Computed values

We ran r2SCAN+D4 on Li2Bi4Te [R-3m] and found that its ρ is 7.39 g/cm3 and its Fermi-level density of states is 0.051 per eV per atom. We ran r2SCAN meta-GGA on Ir16Y7SbO48 [P-31m] and found that its ρ is 8.61 g/cm3, its signed distance to the hull of all other phases (positive above) is 110 meV per atom and its atomization energy per atom is 5.48 eV atom⁻¹. We ran r2SCAN+rVV10 on BaCuAs [P63/mmc] and found that its ρ is 6.18 g/cm3, its signed distance to the hull of all other phases (positive above) is -43 meV per atom, its atomization energy per atom is 4.05 eV atom⁻¹ and its Fermi-level density of states is 0.07 per eV per atom. We ran r2SCAN meta-GGA on Al7Ni4Se2 [R-3m] and found that its ρ is 4.50 g/cm3, its signed distance to the hull of all other phases (positive above) is 116 meV per atom, its atomization energy per atom is 4.38 eV atom⁻¹ and its Fermi-level density of states is 0.29 per eV per atom.